First-principles data

Compound	Space group	System	Theory	Remark	Result	measured
Ni$_3$CoCa$_2$	C2/m, No. 12	-	PBEsol	-	average nearest-neighbor distance at the 12-coordinate Ni site 2.712 angstrom	-
Ba4PbO5	I4/m	-	SCAN+rVV10	-	heat of formation -2.54 eV atom⁻¹	-
CrRb$_3$H$_6$	Fm$\bar{3}$m, No. 225	-	HSE06	-	Voigt–Reuss–Hill shear modulus 12.45 GPa; Hill-averaged Young's modulus 31.38 GPa; elastic constant C$_{11}$ 47.61 GPa; elastic constant C$_{12}$ 8.82 GPa; elastic constant C$_{44}$ 9.19 GPa; maximum local spin moment 2.415 μB	-
LaKI$_4$	P4/mmm, No. 123	-	LDA+SOC	-	lowest optical phonon frequency at Γ (imaginary shown as negative) 32.68 cm⁻¹	-
PdSe	P6$_3$mc, No. 186	-	HSE06	doubtful: it includes the strain energy of another functional's geometry	relative energy vs. the R$\bar{3}$m polymorph 160.9 meV per atom	-
PbAl$_2$MgO$_6$	P$\bar{3}$m1, No. 164	-	B3PW91	-	calculated direct gap E$_g$,dir 0.351 eV	-
TaI$_3$Br	C2/m, No. 12	-	LDA	-	lowest optical phonon frequency at Γ (imaginary shown as negative) 48.54 cm⁻¹	-
ordered HfSe$_{0.75}$Te$_{1.25}$	-	isolated sheet, +1.5% biaxial strain in its plane	r2SCAN	doubtful	ionisation energy 5.08 eV	-
Ga$_2$Mn$_2$Si	P$\bar{3}$m1, No. 164	-2% biaxial strain in the (0001) plane	MGGAC	-	electronic DOS in a window of about ±0.2 eV centered on the Fermi energy 0.419 states/eV per atom; spin polarisation near the Fermi level -27.15 %; maximum local spin moment 2.444 μB	-
NbBiO$_4$	P2/c, No. 13	-	revTPSS	-	calculated VBM–CBM gap 2.22 eV	NbBiO4 (phase not stated): band gap = 2.6 eV
Zn$_4$Cd$_3$Te$_7$	Cm, No. 8	-	M05-2X	-	calculated VBM–CBM gap 4.15 eV	-
K2ZrTaS6	Fm-3m	-	PBEsol	-	lowest optical phonon frequency at Γ (imaginary shown as negative) -57.49 cm⁻¹	-
MoW$_2$SiC$_4$	P3m1, No. 156	P3m1 order with 40% unlike pairs	PBEsol	-	mean atomic volume 11.9 Å3/atom	-
InCuAg$_2$	P3m1, No. 156	at 8 GPa	r2SCAN	-	a-axis lattice constant 2.905 angstrom; c-axis lattice parameter 8.890 angstrom; ρ$_{calc}$ 10.07 g cm⁻³; mean nearest-neighbour (NN) spacing 2.709 angstrom; shortest In–neighbor distance in the first coordination shell 2.715 angstrom; longest In–X distance (X = first-shell neighbor) 2.945 angstrom	-
Ni$_4$PtFe	Cmmm, No. 65	-	OFR2	-	electronic DOS in a window of about ±0.2 eV centered on the Fermi energy 0.930 states/eV per atom; spin polarisation near the Fermi level -65.62 %; maximum local spin moment 3.032 μB	-
WYAs$_3$	P2$_1$/m, No. 11	-	WC	-	optical reflectance for 589 nm light 37.30 %; 589 nm refractive index 2.582; extinction coefficient k at 589 nm 1.908; 193 nm refractive index 1.514; extinction coefficient k at 193 nm 1.696	-